Calculated properties

| Formula | Symmetry | Case | Functional | Result |
|---|---|---|---|---|
| ZrTiNbN3 (zirconium titanium niobium nitride) | I4mm | +0.5% biaxial strain in the (001) plane | GGA-PBE | unit-cell edge length a 3.152 Å; c-axis lattice parameter 13.31 Å; ρ_calc 6.882 g/cm3; ⟨d_NN⟩ 2.147 Å; shortest center-to-vertex distance in the Nb coordination polyhedron 2.132 Å; first-shell Nb bond distance (max.) 2.350 Å |
| InAuO | Cmme | -1% biaxial strain in the (100) plane | GGA-PBEsol | unit-cell edge length a 6.282 Å; length of lattice vector b 8.391 Å; c-axis lattice parameter 4.455 Å; ρ_calc 9.270 g/cm3; ⟨d_NN⟩ 2.112 Å; shortest center-to-vertex distance in the Au coordination polyhedron 2.012 Å |